Calculated properties

compound  space group  system  functional  remark  result
Au3TlTiS4  P-43m  -  vdW-DF3-opt2  -  E<sub>f</sub> -0.47 eV/atom
Sr4Au2N  I4/mmm  -  PBEsol  -  frequency of the lowest Γ-point optical mode (negative values denote imaginary frequencies) 39.98 1/cm
Na2NiZnO4  P2/m  -1.2% uniaxial strain along [100]  PBEsol  -  frequency of the lowest Γ-point optical mode (negative values denote imaginary frequencies) 141.7 1/cm
TiNb<sub>2</sub>SiC<sub>4</sub>  No. 156  -  HSE06  without LO-TO splitting  maximum zone-center phonon frequency (no LO-TO splitting) 751 1/cm